PtO(SeO4) (P-1); r2SCAN+rVV10; ΔHf -0.51 eV/atom
trigonal NiIn₄C₂ (No. 147); r2SCAN; mass per unit volume 6.67 g/cc; energy relative to competing phases 60 meV per atom; cohesion energy 4.24 eV/atom; density of states at the Fermi level 0.29 per eV per atom
hexagonal Y₂O₃ (No. 185); r2SCAN; mass per unit volume 5.01 g/cc; cohesion energy 7.12 eV/atom [measured: Y2O3 (Ia-3): cohesive energy 7.257 eV per atom (heats of formation); Y2O3 (cubic, Ia-3): density 5.03 g/cm³ (theoretical density)]
monoclinic SrHf₂CoP₄ (No. 12); r2SCAN; ΔHf -1.05 eV/atom